compound, space group, method, me* [mₑ]
rock-salt CrN, Fm-3m, r2SCAN, 0.22
rhombohedral CsGeF3, "R3m, #160", r2SCAN, 0.88
rhombohedral ZnIn2S4 (zinc indium sulfide), "R3m, #160", r²SCAN+rVV10, 0.18
orthorhombic NaBiS2 (sodium bismuth sulfide), "Cccm, #66", r²SCAN+rVV10, 0.25